Simulation summary

| Formula | Space group | Case | Functional | Result |
|---|---|---|---|---|
| AlLu3SrSiO9 | #14 | temperature: 300 | r2SCAN meta-GGA | 4-phonon to total scattering rate ratio for heat-carrying modes (phonon BTE, r2SCAN, 300 K) 16.0 %; phonon MFP at 50% of cumulative κL at 300 K from the Boltzmann transport equation with r2SCAN 32.5 nm |
| AgTiO5As | #33 | temperature: 300 | r²SCAN+rVV10 | 4-phonon to total scattering rate ratio for heat-carrying modes (phonon BTE, r2SCAN, 300 K) 19.1 %; phonon MFP at 50% of cumulative κL at 300 K from the Boltzmann transport equation with r2SCAN 0.8 nm |
| VS (vanadium monosulfide) | #194 | temperature: 300 | r2SCAN meta-GGA | 4-phonon to total scattering rate ratio for heat-carrying modes (phonon BTE, r2SCAN, 300 K) 5.0 %; phonon MFP at 50% of cumulative κL at 300 K from the Boltzmann transport equation with r2SCAN 63.4 nm |
| Sn5Ag3P6 | #217 | temperature: 300 | r²SCAN+rVV10 | 4-phonon to total scattering rate ratio for heat-carrying modes (phonon BTE, r2SCAN, 300 K) 29.6 % |
| AlMoB2O6 | #148 | temperature: 300 | r2SCAN meta-GGA | 4-phonon to total scattering rate ratio for heat-carrying modes (phonon BTE, r2SCAN, 300 K) 2.2 %; phonon MFP at 50% of cumulative κL at 300 K from the Boltzmann transport equation with r2SCAN 92.6 nm |
| Co2Sr2Ba3N4 | #14 | temperature: 300 | r2SCAN meta-GGA | 4-phonon to total scattering rate ratio for heat-carrying modes (phonon BTE, r2SCAN, 300 K) 24.0 %; phonon MFP at 50% of cumulative κL at 300 K from the Boltzmann transport equation with r2SCAN 19.6 nm |
| CsMnBi | P4/nmm | temperature: 300 | r²SCAN+rVV10 | 4-phonon to total scattering rate ratio for heat-carrying modes (phonon BTE, r2SCAN, 300 K) 16.3 %; phonon MFP at 50% of cumulative κL at 300 K from the Boltzmann transport equation with r2SCAN 22.4 nm |
| Ce2O2Se (cerium oxyselenide) | #164 | temperature: 300 | r2SCAN meta-GGA | 4-phonon to total scattering rate ratio for heat-carrying modes (phonon BTE, r2SCAN, 300 K) 5.0 %; phonon MFP at 50% of cumulative κL at 300 K from the Boltzmann transport equation with r2SCAN 35.8 nm |
| MoKF4 | #14 | temperature: 300 | r2SCAN meta-GGA | 4-phonon to total scattering rate ratio for heat-carrying modes (phonon BTE, r2SCAN, 300 K) 14.4 %; phonon MFP at 50% of cumulative κL at 300 K from the Boltzmann transport equation with r2SCAN 11.9 nm |
| Ca3Ta2O8 | I41/a | temperature: 300 | r2SCAN meta-GGA | 4-phonon to total scattering rate ratio for heat-carrying modes (phonon BTE, r2SCAN, 300 K) 6.0 %; phonon MFP at 50% of cumulative κL at 300 K from the Boltzmann transport equation with r2SCAN 18.1 nm |
| V2NiCu2O8 | #14 | temperature: 300 | r2SCAN meta-GGA | 4-phonon to total scattering rate ratio for heat-carrying modes (phonon BTE, r2SCAN, 300 K) 5.8 %; phonon MFP at 50% of cumulative κL at 300 K from the Boltzmann transport equation with r2SCAN 45.7 nm |
| MgVS2 | R-3m | temperature: 300 | r²SCAN+rVV10 | 4-phonon to total scattering rate ratio for heat-carrying modes (phonon BTE, r2SCAN, 300 K) 17.0 %; phonon MFP at 50% of cumulative κL at 300 K from the Boltzmann transport equation with r2SCAN 20.1 nm |